Q: What does r2SCAN+rVV10//rev-vdW-DF2 give for Co(CO)4 adsorbed on Co/Si-terminated CoSi(100) precovered with 6.8 Cl per nm² (1.17 nm² cell) (remark: the same calculation in rev-vdW-DF2 missed its lab check on clean surfaces; the surface itself rearranges; the layer rearranges into a higher form than its reference, and a lower one may exist; a pose with a barely broken bond is lower; an adsorbed state may be short-lived; it may split as it lands; the slab's lower magnetic state isn't used)?
A: The adsorption energy, with more negative values meaning stronger binding is -1.57 eV.